DFT results

r²SCAN with HSE06 band edges predicts that an YAg/Si(100) Schottky junction (remark: this method failed its lab check) has an n-type Schottky barrier height of 0.08 eV and a p-type Schottky barrier height of 1.04 eV.
r²SCAN+rVV10 with HSE06 band edges gives anatase-type TiO₂(001) covered by Pt₃Sn(111) an n-type Schottky barrier height of 0.54 eV.
r²SCAN+rVV10 gives Fe(110) on Li2SiO3(100) (lithium metasilicate structure) an interface distance d_int of 2.29 angstrom.
r²SCAN with HSE06 band edges gives amorphous ZrO₂ with a crystalline Nb₃HfN₄ overlayer (remark: a learned potential made the glass; doubtful) a p-type Schottky barrier height of 4.306 eV.
r²SCAN+rVV10 gives the PbTiO₃(100) [P4mm]/CsPbBr₃(110) [Pm3̄m] interface a work of separation W_sep of 0.40 J/m², a smallest cross-interface atomic separation of 2.65 angstrom and an interface dipole of -0.45 eV.
r²SCAN predicts that a-SiO₂/largely crystalline HfO₂ with a dipole layer of mixed oxide, 75% Sn plus 25% Mo (remark: a learned potential made the glass) has a Vth change of -0.128 V, an additional thickness of 3.218 angstrom and a ΔE per cation vs. crystalline oxide of 0.579 eV.
r²SCAN+rVV10 with HSE06 band edges predicts that the Ca₃GeO(110) [Imma]/InGaO₃(0001) [P6₃/mmc] heterointerface has a valence-band edge of Ca₃GeO above that of InGaO₃ of 4.09 eV and a conduction-band edge of Ca₃GeO above that of InGaO₃ of 1.40 eV.
r²SCAN+rVV10 predicts that Imm2 Cu2SnTe3(121) on Fm-3m Rb2Se(111) has a smallest cross-interface atomic separation of 2.56 angstrom and an interface dipole of 2.56 eV.
r²SCAN+rVV10 gives the InSb(100) [F4̄3m]/CdTe(100) [F4̄3m] heterointerface, lattice match 2 (remark: this method missed its lab check) a conduction-band edge of InSb above that of CdTe of -0.65 eV.
r²SCAN with hybrid band edges gives amorphous Si₀.₉Al₀.₁O₁.₁₉N₀.₅₁ in contact with 4H-SiC (remark: a learned potential made the glass; this method failed a lab check: barrier for electrons) a conduction-band edge of Si₀.₉Al₀.₁O₁.₁₉N₀.₅₁ above that of 4H-SiC of 2.289 eV.
r²SCAN predicts that amorphous HfO₂ with a crystalline Sc overlayer (remark: a learned potential made the glass) has an electrode work function (WF) after interface cleavage of 3.472 eV and an unrelaxed work of separation of 4.274 J/m².
r²SCAN with hybrid band edges gives amorphous Hf₀.₈Y₀.₂O₁.₃₈N₀.₃₅ in contact with 4H-SiC (remark: a learned potential made the glass; this method failed a lab check: barrier for electrons) a conduction-band edge of Hf₀.₈Y₀.₂O₁.₃₈N₀.₃₅ above that of 4H-SiC of 0.44 eV.
r²SCAN+rVV10 with HSE06 band edges predicts that the ZnFe₂O₄(100) [Fd3̄m]/KZnF₃(100) [Pm3̄m] heterointerface has a valence-band edge of ZnFe₂O₄ above that of KZnF₃ of 2.22 eV and a conduction-band edge of ZnFe₂O₄ above that of KZnF₃ of -1.27 eV.
r²SCAN gives amorphous Al₂O₃ with a largely disordered Cd overlayer, with 4.5 interfacial O atoms per nm² (remark: a learned potential made the glass; this method failed its lab check) a WF_eff of 5.090 eV.
r²SCAN+rVV10 predicts that Fm-3m ZrO2(110), distorted by relaxation, on Fm-3m Al(110), which rearranged (remark: this method missed its lab check) has a zero-frequency relative permittivity of the film's bulk crystal in the out-of-plane direction of 37.8 and a bulk-crystal electronic permittivity of the film material in the film's out-of-plane direction of 5.33.
r²SCAN+rVV10 gives Cmcm Gd3NbO7(100) on Fm-3m CaF2(110) a work of separation W_sep of 1.25 J/m², a smallest cross-interface atomic separation of 2.16 angstrom and an interface dipole of -0.28 eV.